wurtzite aluminum nitride in P63mc, W_Al defect, charge +1, spin 1, about C3v symmetry, nucleus: N with 3 Al at 1.91 Å and 1 W at 2.09 Å, 2.09 Å from the atom with the most spin / r2SCAN on HSE06 geometries (remark: in a test radical the isotropic part was over 25% off the all-electron value) / a_iso(¹⁴N) 0.13 MHz / ¹⁴N anisotropic hyperfine constant b (A∥ = a + 2b) -1.12 MHz
non-crystalline In–Ga–Zn oxide with [In]:[Ga]:[Zn] = 10:1:1, O atom (bonded to 4 In; to 3 In without the defect; 3.44 Å from the defect) at an O vacancy holding one H (charge -1; as H on metal; the missing O was bonded to 3 In and 1 Zn; nearest metals In at 2.1 Å, In at 2.1 Å, Zn at 2.2 Å, In at 2.6 Å and Zn at 3.7 Å) / r2SCAN (remark: such values missed their lab check; a learned potential made the glass; it may ionize in a larger cell; metals trap two of the electrons, and in HSE06 such forms are almost never as stable as charge +1) / nuclear quadrupole coupling constant C_Q of ¹⁷O 4.30 MHz / η_Q 0.29